First-principles data

Within r²SCAN+D3(BJ), Ta<sub>2</sub>PdS<sub>6</sub> in C2/m (+3% biaxial strain in the (100) plane, other dimensions held) is found to have an average nearest-neighbor distance of 2.419 Å, a d<sub>min</sub>(S–first shell) of 2.342 Å and a first-shell S bond distance (max.) of 2.624 Å.
Within PET-OMat-S (machine-learned potential), AuPd<sub>4</sub>In in Cmmm is found to have a lowest zone-centre optic mode frequency (negative when imaginary) of 86.65 cm^-1.
Mg<sub>6</sub>TiO<sub>8</sub> in Fm-3m (-1% uniaxial strain along [001]) was studied in LAK (remark: doubtful), where its electron effective mass m* equals 3.18 m0.
Within r²SCAN+D3(BJ), C6Br6 in P21/c (+0.75% biaxial strain in the (100) plane) is found to have a calculated energy gap of 2.61 eV.